Formula	Symmetry	Method	Remark	E$_{form}$ [eV per atom]
TaMoCo6	P4/mmm	GGA-PBEsol	-	-0.17
RuPdSi$_{2}$	P2$_{1}$	PET-OMat-S (machine-learned potential)	-	-0.56
ordered YTa$_{0.5}$Nb$_{0.5}$O$_{4}$	Pnc2	DFT-LDA	doubtful: it includes the strain energy of another functional's geometry	-3.49
Ba$_{2}$TiNbS$_{6}$	P-3m1	PET-OMAD-S (machine-learned potential)	-	-1.65